Simulation summary

surface reaction CH3NH_ads → CH3_ads + NH_ads at the Al/Sc-terminated (111) surface of Al3Sc; harmonic transition-state theory on RPBE//rev-vdW-DF2; decadic logarithm of the forward rate coefficient in s⁻¹ at 200 °C: -0.5; decadic logarithm of the forward rate coefficient in s⁻¹ at 300 °C: 2.0; decadic logarithm of the forward rate coefficient in s⁻¹ at 400 °C: 3.7; log10 k_b (s⁻¹ per site, unit coverages) at 300 °C: -5.2
CH3N* dissociation to CH3* + N* at the (111) surface of rhodium; harmonic transition-state theory on RPBE//rev-vdW-DF2; decadic logarithm of the forward rate coefficient in s⁻¹ at 200 °C: -3.9; decadic logarithm of the forward rate coefficient in s⁻¹ at 300 °C: -0.9; decadic logarithm of the forward rate coefficient in s⁻¹ at 400 °C: 1.2; log10 k_b (s⁻¹ per site, unit coverages) at 300 °C: 2.9
elementary step MoO2(CH3)I* + * → MoO2I* + CH3* on Mo(321); harmonic transition-state theory on r2SCAN+rVV10//rev-vdW-DF2 (remark: the same calculation in rev-vdW-DF2 missed its lab check on barriers; only an estimate, as no saddle converged); decadic logarithm of the forward rate coefficient in s⁻¹ at 200 °C: 7.8; decadic logarithm of the forward rate coefficient in s⁻¹ at 300 °C: 8.9; decadic logarithm of the forward rate coefficient in s⁻¹ at 400 °C: 9.6; log10 k_b (s⁻¹ per site, unit coverages) at 300 °C: 5.1
loss of one F atom from adsorbed SiHF2 to the surface, forming SiHF* and F*, on Si-terminated NiSi2(111); harmonic transition-state theory on RPBE//rev-vdW-DF2; decadic logarithm of the forward rate coefficient in s⁻¹ at 200 °C: 1.1; decadic logarithm of the forward rate coefficient in s⁻¹ at 300 °C: 3.0; decadic logarithm of the forward rate coefficient in s⁻¹ at 400 °C: 4.4; log10 k_b (s⁻¹ per site, unit coverages) at 300 °C: 4.1
elementary step CHNH* + * → CH* + NH* on Co(0001); harmonic transition-state theory on RPBE//rev-vdW-DF2 (remark: the saddle has no imaginary mode on a rigid slab); decadic logarithm of the forward rate coefficient in s⁻¹ at 200 °C: 4.3; decadic logarithm of the forward rate coefficient in s⁻¹ at 300 °C: 5.9; decadic logarithm of the forward rate coefficient in s⁻¹ at 400 °C: 6.9; log10 k_b (s⁻¹ per site, unit coverages) at 300 °C: 2.4
splitting of Al(CH2CHCH2)(N(CH3)2)* into Al(CH2CHCH2)* and N(CH3)2* on the Al/Ni termination of NiAl(110); harmonic transition-state theory on rev-vdW-DF2 (remark: this method missed its lab check on barriers; the saddle has no imaginary mode on a rigid slab); decadic logarithm of the forward rate coefficient in s⁻¹ at 200 °C: 3.4; decadic logarithm of the forward rate coefficient in s⁻¹ at 300 °C: 5.2; decadic logarithm of the forward rate coefficient in s⁻¹ at 400 °C: 6.5; log10 k_b (s⁻¹ per site, unit coverages) at 300 °C: 11.5
splitting of adsorbed OH into hydrogen and oxygen adatoms on the nickel-terminated (100) face of delta-phase Ni2Si (axes chosen so that b < a < c); harmonic transition-state theory on optB88-vdW//rev-vdW-DF2 (remark: the same calculation in rev-vdW-DF2 missed its lab check on barriers); decadic logarithm of the forward rate coefficient in s⁻¹ at 200 °C: 1.7; decadic logarithm of the forward rate coefficient in s⁻¹ at 300 °C: 3.7; decadic logarithm of the forward rate coefficient in s⁻¹ at 400 °C: 5.1; log10 k_b (s⁻¹ per site, unit coverages) at 300 °C: 3.8
elementary step CH3NC(CH)O* + O* → CH3NC(C)O* + OH* on Ru(10-11); harmonic transition-state theory on optB88-vdW//rev-vdW-DF2 (remark: the same calculation in rev-vdW-DF2 missed its lab check on barriers); log10(k_f/s⁻¹) at 200 °C, per site at unit coverages: 0.5; log10(k_f/s⁻¹) at 300 °C, per site at unit coverages: 2.7; log10(k_f/s⁻¹) at 400 °C, per site at unit coverages: 4.3; log10 k_b (s⁻¹ per site, unit coverages) at 300 °C: 4.6
the reaction SiH2OH* → SiH2* + OH* on Si-terminated Mo3Si(110); harmonic transition-state theory on rev-vdW-DF2 (remark: this method missed its lab check on barriers); decadic logarithm of the forward rate coefficient in s⁻¹ at 200 °C: 9.6; decadic logarithm of the forward rate coefficient in s⁻¹ at 300 °C: 10.1; decadic logarithm of the forward rate coefficient in s⁻¹ at 400 °C: 10.5; log10 k_b (s⁻¹ per site, unit coverages) at 300 °C: 10.9
elementary reaction SiI* → I* + Si* on the Si-terminated (011) surface of IrSi in the b < a < c axis setting; harmonic transition-state theory on rev-vdW-DF2 (remark: this method missed its lab check on barriers; an adsorbate has partly split); decadic logarithm of the forward rate coefficient in s⁻¹ at 200 °C: 12.0; decadic logarithm of the forward rate coefficient in s⁻¹ at 300 °C: 12.1; decadic logarithm of the forward rate coefficient in s⁻¹ at 400 °C: 12.2
Ti–ligand bond breaking in Ti(CH3CH(CH3)O)(NH3)* to produce Ti(NH3)* + CH3CH(CH3)O* on the N/Ti-terminated TiN(100) slab; harmonic transition-state theory on RPBE//rev-vdW-DF2; decadic logarithm of the forward rate coefficient in s⁻¹ at 200 °C: 1.1; decadic logarithm of the forward rate coefficient in s⁻¹ at 300 °C: 3.0; decadic logarithm of the forward rate coefficient in s⁻¹ at 400 °C: 4.3
Cl–H bond cleavage in adsorbed HCl, leaving Cl* and H*, on CoAl(110) with mixed Al/Co termination; harmonic transition-state theory on RPBE//rev-vdW-DF2 (remark: the saddle is mainly another motion than the bond's breaking); decadic logarithm of the forward rate coefficient in s⁻¹ at 200 °C: 9.7; decadic logarithm of the forward rate coefficient in s⁻¹ at 300 °C: 10.2; decadic logarithm of the forward rate coefficient in s⁻¹ at 400 °C: 10.4; log10 k_b (s⁻¹ per site, unit coverages) at 300 °C: -2.6; log10 of the reactive sticking probability at 300 °C: -3.8
decomposition of adsorbed SiClN(C(CH3)(NCH3))(CH3) to adsorbed N,N'-dimethylacetamidinate and adsorbed SiCl over the Co/Si-terminated (100) surface of CoSi, Me-amd: N,N'-dimethylacetamidinate; harmonic transition-state theory on rev-vdW-DF2 (remark: this method missed its lab check on barriers); decadic logarithm of the forward rate coefficient in s⁻¹ at 200 °C: 12.5; decadic logarithm of the forward rate coefficient in s⁻¹ at 300 °C: 12.5; decadic logarithm of the forward rate coefficient in s⁻¹ at 400 °C: 12.6; log10 k_b (s⁻¹ per site, unit coverages) at 300 °C: 8.9
formation of PtF5* and SiH3F* from PtF6* and SiH3* on the Si-terminated (011) facet of PtSi (unit cell with b < a < c); harmonic transition-state theory on r2SCAN+rVV10//rev-vdW-DF2 (remark: the same calculation in rev-vdW-DF2 missed its lab check on barriers; no saddle, as the path falls straight to the products; further bonds break past the saddle); log10(k_f/s⁻¹) at 200 °C, per site at unit coverages: 7.4; log10(k_f/s⁻¹) at 300 °C, per site at unit coverages: 8.2; log10(k_f/s⁻¹) at 400 °C, per site at unit coverages: 8.7; log10 k_b (s⁻¹ per site, unit coverages) at 300 °C: -2.0
dissociation of adsorbed COOH into adsorbed CO and OH on the Si-terminated (112) surface of tetragonal MoSi2; harmonic transition-state theory on RPBE//rev-vdW-DF2; decadic logarithm of the forward rate coefficient in s⁻¹ at 200 °C: 9.0; decadic logarithm of the forward rate coefficient in s⁻¹ at 300 °C: 9.9; decadic logarithm of the forward rate coefficient in s⁻¹ at 400 °C: 10.6; log10 k_b (s⁻¹ per site, unit coverages) at 300 °C: -0.1
the reaction CHNH2* → CNH2* + H* on Ni/Si-terminated NiSi(010) (axes b < a < c); harmonic transition-state theory on rev-vdW-DF2 (remark: this method missed its lab check on barriers); decadic logarithm of the forward rate coefficient in s⁻¹ at 200 °C: 3.0; decadic logarithm of the forward rate coefficient in s⁻¹ at 300 °C: 5.0; decadic logarithm of the forward rate coefficient in s⁻¹ at 400 °C: 6.4; log10 k_b (s⁻¹ per site, unit coverages) at 300 °C: 6.2
the reaction CH3N(C)CH2CNCH2* → CH3N(C)CH2CNCH* + H* on Ni(111); harmonic transition-state theory on RPBE//rev-vdW-DF2; decadic logarithm of the forward rate coefficient in s⁻¹ at 200 °C: 8.6; decadic logarithm of the forward rate coefficient in s⁻¹ at 300 °C: 9.5; decadic logarithm of the forward rate coefficient in s⁻¹ at 400 °C: 10.1; log10 k_b (s⁻¹ per site, unit coverages) at 300 °C: 7.9
the reaction H2* + Cl* → HCl* + H* on Si-terminated tetragonal WSi2(112); harmonic transition-state theory on rev-vdW-DF2 (remark: this method missed its lab check on barriers); log10(k_f/s⁻¹) at 200 °C, per site at unit coverages: -2.6; log10(k_f/s⁻¹) at 300 °C, per site at unit coverages: -0.6; log10(k_f/s⁻¹) at 400 °C, per site at unit coverages: 0.9; log10 k_b (s⁻¹ per site, unit coverages) at 300 °C: 8.5
decomposition of adsorbed C2H5 to adsorbed C2H4 and adsorbed H on aluminum-terminated θ-CuAl2(001) with 10.9 preadsorbed nitrogen atoms per square nanometer, surface cell area 1.46 nm²; harmonic transition-state theory on r2SCAN+rVV10//rev-vdW-DF2 (remark: the same calculation in rev-vdW-DF2 missed its lab check on clean surfaces' barriers; the surface itself rearranges; may include a further rebuilding of the surface); decadic logarithm of the forward rate coefficient in s⁻¹ at 200 °C: -3.3; decadic logarithm of the forward rate coefficient in s⁻¹ at 300 °C: -0.6; decadic logarithm of the forward rate coefficient in s⁻¹ at 400 °C: 1.4; log10 k_b (s⁻¹ per site, unit coverages) at 300 °C: 9.8
the reaction TaNBr* + H* → TaN* + HBr* on N-terminated ε-TaN(10-11); harmonic transition-state theory on RPBE//rev-vdW-DF2 (remark: probably too high; only an estimate, as no saddle converged); log10(k_f/s⁻¹) at 200 °C, per site at unit coverages: -22.8; log10(k_f/s⁻¹) at 300 °C, per site at unit coverages: -16.4; log10(k_f/s⁻¹) at 400 °C, per site at unit coverages: -11.8; log10 k_b (s⁻¹ per site, unit coverages) at 300 °C: 8.1
the reaction CH3OH* + Cl* → CH3O* + HCl* on Ir(111); harmonic transition-state theory on optB88-vdW//rev-vdW-DF2 (remark: the same calculation in rev-vdW-DF2 missed its lab check on barriers); log10(k_f/s⁻¹) at 200 °C, per site at unit coverages: 1.0; log10(k_f/s⁻¹) at 300 °C, per site at unit coverages: 3.2; log10(k_f/s⁻¹) at 400 °C, per site at unit coverages: 4.8; log10 k_b (s⁻¹ per site, unit coverages) at 300 °C: 12.1
CHCHCHCHCHO* dissociation to CHCHCCHCHO* + H* at the (111) surface of copper; harmonic transition-state theory on rev-vdW-DF2 (remark: this method missed its lab check on barriers); decadic logarithm of the forward rate coefficient in s⁻¹ at 200 °C: 2.9; decadic logarithm of the forward rate coefficient in s⁻¹ at 300 °C: 4.8; decadic logarithm of the forward rate coefficient in s⁻¹ at 400 °C: 6.1; log10 k_b (s⁻¹ per site, unit coverages) at 300 °C: 7.8
the reaction Al(C2H5)3* + IrCl(CO)3* → Al(C2H5)3Cl* + Ir(CO)3* on Al/Ir-terminated IrAl(110); harmonic transition-state theory on RPBE//rev-vdW-DF2 (remark: a bond is so stretched that an adsorbate may be little more than its pieces; the barrier may be far too high, as the path may not begin at the reactant's lowest pose; no saddle was found on the path); log10(k_f/s⁻¹) at 200 °C, per site at unit coverages: 5.1; log10(k_f/s⁻¹) at 300 °C, per site at unit coverages: 6.4; log10(k_f/s⁻¹) at 400 °C, per site at unit coverages: 7.4; log10 k_b (s⁻¹ per site, unit coverages) at 300 °C: 4.9
loss of one Cl atom from adsorbed RuCl4 to the surface, forming RuCl3* and Cl*, on Al-terminated RuAl(100); harmonic transition-state theory on optB88-vdW//rev-vdW-DF2 (remark: the same calculation in rev-vdW-DF2 missed its lab check on barriers); decadic logarithm of the forward rate coefficient in s⁻¹ at 200 °C: 8.2; decadic logarithm of the forward rate coefficient in s⁻¹ at 300 °C: 9.1; decadic logarithm of the forward rate coefficient in s⁻¹ at 400 °C: 9.7; log10 of the reactive sticking probability at 300 °C: 0.0
the reaction RuCl(CO)* → Ru(CO)* + Cl* on Ru/Si-terminated CsCl-type RuSi(110); harmonic transition-state theory on r2SCAN+rVV10//rev-vdW-DF2 (remark: the same calculation in rev-vdW-DF2 missed its lab check on barriers); decadic logarithm of the forward rate coefficient in s⁻¹ at 200 °C: 2.2; decadic logarithm of the forward rate coefficient in s⁻¹ at 300 °C: 4.1; decadic logarithm of the forward rate coefficient in s⁻¹ at 400 °C: 5.4; log10 k_b (s⁻¹ per site, unit coverages) at 300 °C: 11.5
C2H5* decomposition to CH3CH* + H* on the Si termination of C49-TiSi2(021) in the a < c < b cell setting; harmonic transition-state theory on RPBE//rev-vdW-DF2; decadic logarithm of the forward rate coefficient in s⁻¹ at 200 °C: 3.0; decadic logarithm of the forward rate coefficient in s⁻¹ at 300 °C: 4.7; decadic logarithm of the forward rate coefficient in s⁻¹ at 400 °C: 5.9; log10 k_b (s⁻¹ per site, unit coverages) at 300 °C: 8.8
reaction HMe-amd* → Me-amd* + H* on Al/Rh-terminated RhAl(110), HMe-amd: N,N'-dimethylacetamidine, Me-amd: N,N'-dimethylacetamidinate; harmonic transition-state theory on RPBE//rev-vdW-DF2 (remark: the reactant is unbound in this method, so this means little); decadic logarithm of the forward rate coefficient in s⁻¹ at 200 °C: 13.0; decadic logarithm of the forward rate coefficient in s⁻¹ at 300 °C: 13.1; decadic logarithm of the forward rate coefficient in s⁻¹ at 400 °C: 13.1
loss of one I atom from adsorbed SiH3I to the surface, forming SiH3* and I*, on Si-terminated NbSi2(10-12); harmonic transition-state theory on r2SCAN+rVV10//rev-vdW-DF2 (remark: the same calculation in rev-vdW-DF2 missed its lab check on barriers; it probably has a faster way to split); decadic logarithm of the forward rate coefficient in s⁻¹ at 200 °C: 9.8; decadic logarithm of the forward rate coefficient in s⁻¹ at 300 °C: 10.2; decadic logarithm of the forward rate coefficient in s⁻¹ at 400 °C: 10.5; log10 k_b (s⁻¹ per site, unit coverages) at 300 °C: -2.3; log10 of the reactive sticking probability at 300 °C: -1.2